Computed values

O vacancy with added OH near the interface of nitrided SiO2 on the polar faces of 4H-SiC, Si-face (0001) 4H-SiC/nitrided a-SiO2 interface 1, 0.9 Å on the SiO2 side | HISS (remark: one site in one model; one charge is only metastable; a lower structure may be missing; the same calculation in HSE06 missed its lab check) | position of the +1/0 charge transition level relative to the valence-band maximum of 4H-SiC 3.72 eV